crystal; case; functional; remark; result
clean (111) surface of iridium; "band of the bend of SiH bonded to three Ir (the higher in wavenumber of 2 such; one mode per cell) at the reacting site after the step SiH2Cl* → SiH2* + Cl* (earlier: SiH2Cl2 dissociates at its bond to Cl), 1.0 nm² surface cell"; rev-vdW-DF2; "such values missed their lab check in r2SCAN+rVV10; one H had left the Si atom beforehand, which the equation doesn't show; the product may have lower forms"; harmonic wavenumber 564 cm-1
ZnF2(110) with a single ZnF2 unit added; added Zn atom (originally bonded to 5 F) carrying 2 PMe3, 1.65 nm² supercell; r2SCAN+rVV10; a state may be metastable; "Bader charge of the Zn atom 1.08 e; total Bader charge of the ligands 0.62 e; outward displacement of the Zn atom 1.21 Å; length of the Zn atom's shortest bond to the surface 1.91 Å; number of the Zn atom's remaining bonds to the surface 2"
unsupported monolayer h-BN; one impact of a neutral 25 eV Cl atom, along the surface normal, projectile path 0.71 Å from B and 0.73 Å from N, each at the top of the surface, 0 K slab, depths from the highest atom of the host, negative above it; r2SCAN molecular dynamics; one trajectory, not a mean; "gain in potential energy (at 0.8 fs) -0.27 eV; gain in potential energy (at 6.1 fs) -0.39 eV; gain in potential energy (at 11.5 fs) -0.02 eV; gain in potential energy (at 16.9 fs) 4.11 eV; gain in potential energy (at 22 fs) 11.79 eV; gain in potential energy (at 25.2 fs) 10.65 eV"
splitting of CH3N(CH)CHCH* into CH3NCH* + C2H2* on the mixed cobalt/silicon-terminated CoSi2(110) surface; -; harmonic transition-state theory on r2SCAN+rVV10//rev-vdW-DF2; the same calculation in rev-vdW-DF2 missed its lab check on barriers; "log10 of the forward rate constant in s⁻¹ (200 °C) 3.8; log10 of the forward rate constant in s⁻¹ (300 °C) 5.3; log10 of the forward rate constant in s⁻¹ (400 °C) 6.4; log10 of the backward rate constant in s⁻¹ (300 °C, per site at unit coverages) 0.2"
a-InGaZnO (In:Ga:Zn = 5:1:6); "O atom (bonded to 1 In, 1 Ga and 1 Zn; 3.10 Å from the defect) at interstitial H (charge +1; as a hydroxyl; nearest metals Zn at 2.4 Å, Ga at 2.6 Å, Zn at 2.6 Å, Zn at 2.7 Å and In at 2.8 Å)"; DFT (r2SCAN); "not checked against measurements; a learned potential made the glass; without the cell's charged background, about 0.2 eV higher per unit of positive charge; with the core hole its sign may differ"; "initial-state O 1s binding-energy shift (relative to its element's mean in the defect-free film) 0.51 eV; initial-state O 1s binding-energy shift (relative to the same atom without the defect) 0.07 eV"
reaction RhCp(CO)2* + H* → Rh(CO)2* + CpH* on Rh(100); -; harmonic transition-state theory on rev-vdW-DF2; "this method missed its lab check on barriers; the saddle is only one stage's, and another may be higher; DFT didn't follow the whole path"; log10 of the backward rate constant in s⁻¹ (300 °C, per site at unit coverages) 4.0
a shorted capacitor of polar (Pca21) Hf0.5Zr0.5O2 (001) on Ti-ended TiN(111) and under Ta-ended TaN(111); 8 cation planes thick, ordered alloy, rock-salt TiN and rock-salt TaN strained to fit the film, abrupt single-domain model, polarization counted from cubic fluorite, polarized toward the top interface; LDA on r2SCAN+rVV10 geometries; the same calculation in HSE06 missed its lab check; "electron barrier (interface that the polarization points away from) 0.80 eV; electron barrier (interface that the polarization points toward) 1.52 eV; hole barrier (interface that the polarization points away from) 3.21 eV; hole barrier (interface that the polarization points toward) 2.48 eV"
initially clean (100) surface of cubic TaN after 7.8 N per nm² were each replaced by 2 O; reaction N(surface) + O2(g) → 2 O(surface) + 1/2 N2(g), 0.77 nm² supercell; r2SCAN+rVV10; "not checked against measurements; a rebuilt layer, which a real surface needn't reach; r2SCAN+rVV10's magnetism here may be an artefact; the slab may be too thin; the starting surface has a lower form"; mean reaction energy (from zero up to this coverage) -6.89 eV